| crystal | system | functional | remark | E_TS − E(separated reactants) [eV] | energy barrier with respect to the adsorbed state [eV] | shift of the transition-state energy by the inhibitor, inhibited less uninhibited surface, each at its best site [eV] |
|---|---|---|---|---|---|---|
| methylated amorphous SiO2 (a model of SiOCH), with 2.8 Si-CH3 and 1.4 OH per nm² | reaction O-H* + Ru(cymene)(chd) → O-Ru(chd)(cymene·H)* (Ru(cymene)(chd) = (1,3-cyclohexadiene)(p-cymene)ruthenium) at a full inhibitor layer of acetic acid (bound by AcOH + OH* → C2H3O2* + H2O; 0.7 per nm²), 1.45 nm² cell | ωB97M-V//r²SCAN+rVV10 | not checked against measurements; an unconfirmed saddle; one patch of a glass that a learned potential made; the slab may have a lower form | 1.74 | 2.63 | 0.71 |